Calculations on tetragonal Ni2B(101) on fcc Au(111) with r2SCAN+rVV10 yield a work of separation of 3.04 J/m², a shortest distance across of 2.19 Å and a contact potential of -0.317 eV.
With r2SCAN+rVV10, we obtain for tetragonal Ti5Se4(110) on fcc Co(100) a work of separation of 1.77 J/m², a shortest distance across of 2.39 Å and a contact potential of -0.821 eV.